First-principles data

TaPtZn2 (P4mm), (110) surface, 4.0 Å film by r2SCAN (remark: doubtful) => near-Fermi-level density of states (DOS, window half-width ≈ 0.2 eV) 0.647 states/eV per atom
Ta2Nb2CrN5 (I4mm), (110) surface, 6.5 Å film by r2SCAN (remark: not the ground state; doubtful) => near-Fermi-level density of states (DOS, window half-width ≈ 0.2 eV) 0.365 states/eV per atom